In2LaYZn2 [P-3m1] was studied in PET-MAD-S 1.6 (machine-learned potential), where its Hill shear modulus equals 43.34 GPa, its Young's modulus E in the Hill approximation equals 106.5 GPa, its single-crystal elastic constant C11 equals 141.4 GPa, its single-crystal elastic constant C12 equals 39.68 GPa, its single-crystal elastic constant C13 equals 40.53 GPa and its single-crystal elastic constant C33 equals 82.64 GPa. AgCl6KRu [P312] was studied in DFT (PBEsol), where its Hill shear modulus equals 5.82 GPa, its Young's modulus E in the Hill approximation equals 15.57 GPa, its single-crystal elastic constant C11 equals 33.07 GPa and its single-crystal elastic constant C12 equals 20.04 GPa. Within SevenNet-0 (machine-learned potential), AsAuSn [P3m1] is found to have a Hill shear modulus of 11.61 GPa, a Young's modulus E in the Hill approximation of 32.76 GPa, a single-crystal elastic constant C11 of 74.06 GPa, a single-crystal elastic constant C12 of 49.15 GPa, a single-crystal elastic constant C13 of 56.50 GPa and a single-crystal elastic constant C33 of 77.30 GPa. Within DFT (r2SCAN), HfN4U3 [Pm-3m] (remark: doubtful) is found to have a Hill shear modulus of 59.18 GPa, a Young's modulus E in the Hill approximation of 162.9 GPa, a highest phonon frequency at q = 0 for the cell used in the calculation of 431.1 cm⁻¹, an enthalpy of mixing ΔH_mix from the Fm-3m end members UN and HfN of 40.69 meV/atom, a ν (Hill average) of 0.377 and an aggregate compressional wave velocity VP of 4.563 km/s. ZnSiO3 (zinc metasilicate) [Pnma] was studied in rigid-ion Morse (force field), where its Hill shear modulus equals 117.1 GPa, its Young's modulus E in the Hill approximation equals 302.6 GPa, its highest phonon frequency at q = 0 for the cell used in the calculation equals 938.1 cm⁻¹, its ν (Hill average) equals 0.292, its aggregate compressional wave velocity VP equals 8.524 km/s and its transverse elastic wave velocity in the polycrystal equals 4.620 km/s. Within PET-OMat-S (machine-learned potential), AlCu8 [I4/mmm] is found to have a Hill shear modulus of 49.48 GPa, a Young's modulus E in the Hill approximation of 132.5 GPa, a single-crystal elastic constant C11 of 225.1 GPa, a single-crystal elastic constant C12 of 67.64 GPa, a single-crystal elastic constant C13 of 119.9 GPa and a single-crystal elastic constant C33 of 170.2 GPa. Within MACE-MPA-0 (machine-learned potential), AlAuCu3Ga3Zr4 [R3m] is found to have a Hill shear modulus of 42.17 GPa, a Young's modulus E in the Hill approximation of 110.8 GPa, a highest phonon frequency at q = 0 for the cell used in the calculation of 271.1 cm⁻¹, an enthalpy of mixing ΔH_mix from the P-43m end members Zr4Au4AlGa3 and Zr4Cu4AlGa3 of 6.626 meV/atom, a ν (Hill average) of 0.313 and an aggregate compressional wave velocity VP of 4.633 km/s. As4MgSr4Zn [Cm] was studied in MACE-MPA-0+D3(BJ) (machine-learned potential), where its Hill shear modulus equals 24.73 GPa, its Young's modulus E in the Hill approximation equals 62.82 GPa, its highest phonon frequency at q = 0 for the cell used in the calculation equals 277.2 cm⁻¹, its ν (Hill average) equals 0.270, its aggregate compressional wave velocity VP equals 4.147 km/s and its transverse elastic wave velocity in the polycrystal equals 2.327 km/s. Within MACE-MPA-0 (machine-learned potential), Rb3S2Se2Ta [Fmm2] is found to have a Hill shear modulus of 6.25 GPa, a Young's modulus E in the Hill approximation of 16.50 GPa, a ν (Hill average) of 0.320, an aggregate compressional wave velocity VP of 2.483 km/s, a transverse elastic wave velocity in the polycrystal of 1.277 km/s and a ΘD (elastic) of 129.3 K. Al4Co6CuNi [I4/mmm] was studied in PET-OMat-S (machine-learned potential), where its Hill shear modulus equals 87.82 GPa, its Young's modulus E in the Hill approximation equals 225.2 GPa, its highest phonon frequency at q = 0 for the cell used in the calculation equals 374.5 cm⁻¹, its ν (Hill average) equals 0.282, its aggregate compressional wave velocity VP equals 6.404 km/s and its transverse elastic wave velocity in the polycrystal equals 3.527 km/s. Within SevenNet-0 (machine-learned potential), VPd2Cu [P4/mmm] is found to have a Hill shear modulus of 41.09 GPa, a Young's modulus E in the Hill approximation of 112.3 GPa, a single-crystal elastic constant C11 of 228.5 GPa, a single-crystal elastic constant C12 of 96.20 GPa, a single-crystal elastic constant C13 of 115.5 GPa and a single-crystal elastic constant C33 of 165.9 GPa. MoNi2Pt [I4/mmm] was studied in PET-OMat-S (machine-learned potential), where its Hill shear modulus equals 88.92 GPa, its Young's modulus E in the Hill approximation equals 237.1 GPa, its single-crystal elastic constant C11 equals 330.1 GPa, its single-crystal elastic constant C12 equals 206.4 GPa, its single-crystal elastic constant C13 equals 193.7 GPa and its single-crystal elastic constant C33 equals 288.8 GPa. F4GeSi3Sr4 [Pm] was studied in PET-MAD-S 1.6+D3(BJ) (machine-learned potential), where its Hill shear modulus equals 34.99 GPa, its Young's modulus E in the Hill approximation equals 88.80 GPa, its highest phonon frequency at q = 0 for the cell used in the calculation equals 393.3 cm⁻¹, its enthalpy of mixing ΔH_mix from the R-3m end members SrGeF and SrSiF equals 1.786 meV/atom, its ν (Hill average) equals 0.269 and its aggregate compressional wave velocity VP equals 5.228 km/s. InIr2O7Y [Imma] was studied in SevenNet-l3i5 (machine-learned potential), where its Hill shear modulus equals 78.39 GPa, its Young's modulus E in the Hill approximation equals 206.8 GPa, its highest phonon frequency at q = 0 for the cell used in the calculation equals 653.0 cm⁻¹, its enthalpy of mixing ΔH_mix from the Fd-3m end members Y2Ir2O7 and In2Ir2O7 equals 3.977 meV/atom, its ν (Hill average) equals 0.319 and its aggregate compressional wave velocity VP equals 5.796 km/s. Within PET-MAD-S 1.6 (machine-learned potential), Mg2PdAu3Zn10 [Cm] is found to have a Hill shear modulus of 31.02 GPa, a Young's modulus E in the Hill approximation of 82.68 GPa, a highest phonon frequency at q = 0 for the cell used in the calculation of 308.9 cm⁻¹, an enthalpy of mixing ΔH_mix from the Immm end members MgPd2Zn5 and MgAu2Zn5 of -0.157 meV/atom, a ν (Hill average) of 0.333 and an aggregate compressional wave velocity VP of 3.674 km/s. Within PET-MAD-S 1.6 (machine-learned potential), CuHfPt2 [I4/mmm] is found to have a Hill shear modulus of 68.85 GPa, a Young's modulus E in the Hill approximation of 183.2 GPa, a single-crystal elastic constant C11 of 227.8 GPa, a single-crystal elastic constant C12 of 167.4 GPa, a single-crystal elastic constant C13 of 134.9 GPa and a single-crystal elastic constant C33 of 294.9 GPa. ordered TiSi0.5Ge1.5 [Pm] was studied in DFT (PBEsol), where its Hill shear modulus equals 90.62 GPa, its Young's modulus E in the Hill approximation equals 218.8 GPa, its enthalpy of mixing ΔH_mix from the Cmcm end members TiSi2 and TiGe2 equals 5.360 meV/atom, its ν (Hill average) equals 0.207, its aggregate compressional wave velocity VP equals 6.289 km/s and its transverse elastic wave velocity in the polycrystal equals 3.822 km/s. Within PET-OMAD-S (machine-learned potential), AsP2Sb3Y6 [Cm] is found to have a Hill shear modulus of 43.63 GPa, a Young's modulus E in the Hill approximation of 109.1 GPa, a highest phonon frequency at q = 0 for the cell used in the calculation of 274.0 cm⁻¹, an enthalpy of mixing ΔH_mix from the P-3m1 end members Y3PSb2 and Y3PAs2 of 8.512 meV/atom, a ν (Hill average) of 0.250 and an aggregate compressional wave velocity VP of 4.818 km/s. Within HISS, VSn2O6 [C2/m] is found to have a Hill shear modulus of 75.48 GPa, a Young's modulus E in the Hill approximation of 197.5 GPa, a highest phonon frequency at q = 0 for the cell used in the calculation of 839.4 cm⁻¹, a max. atomic spin moment ms of 0.868 Bohr magnetons, an enthalpy of mixing ΔH_mix from the C2/m end members SnO2 and VO2 of 12.09 meV/atom and a ν (Hill average) of 0.308. Within DFT (r2SCAN), 2H-barium nickel trioxide [P63/mmc] is found to have a Hill shear modulus of 29.24 GPa, a Young's modulus E in the Hill approximation of 79.85 GPa, a single-crystal elastic constant C11 of 171.9 GPa, a single-crystal elastic constant C12 of 65.73 GPa, a single-crystal elastic constant C13 of 37.21 GPa and a single-crystal elastic constant C33 of 275.0 GPa. AlCo3Ga3Ir [Pmmm] was studied in PET-OMat-S (machine-learned potential), where its Hill shear modulus equals 66.81 GPa, its Young's modulus E in the Hill approximation equals 178.5 GPa, its highest phonon frequency at q = 0 for the cell used in the calculation equals 320.0 cm⁻¹, its enthalpy of mixing ΔH_mix from the Pmmm end members Co3IrAl4 and Co3IrGa4 equals 14.12 meV/atom, its ν (Hill average) equals 0.336 and its aggregate compressional wave velocity VP equals 5.199 km/s. Within PET-OMat-S (machine-learned potential), Mg6STeSe4 [C2/m] is found to have a Hill shear modulus of 39.14 GPa, a Young's modulus E in the Hill approximation of 95.78 GPa, a highest phonon frequency at q = 0 for the cell used in the calculation of 318.8 cm⁻¹, an enthalpy of mixing ΔH_mix from the C2/m end members Mg6SSe5 and Mg6STe5 of 14.71 meV/atom, a ν (Hill average) of 0.224 and an aggregate compressional wave velocity VP of 5.224 km/s. Pd3Pt2Yb [Cmmm] was studied in SevenNet-0 (machine-learned potential), where its Hill shear modulus equals 48.08 GPa, its Young's modulus E in the Hill approximation equals 129.8 GPa, its highest phonon frequency at q = 0 for the cell used in the calculation equals 246.5 cm⁻¹, its ν (Hill average) equals 0.349, its aggregate compressional wave velocity VP equals 3.940 km/s and its transverse elastic wave velocity in the polycrystal equals 1.896 km/s. Within PET-OMat-S (machine-learned potential), F8NiY2 [C2/m] is found to have a Hill shear modulus of 36.83 GPa, a Young's modulus E in the Hill approximation of 95.92 GPa, a ν (Hill average) of 0.302, an aggregate compressional wave velocity VP of 5.457 km/s, a transverse elastic wave velocity in the polycrystal of 2.905 km/s and a ΘD (elastic) of 406.4 K.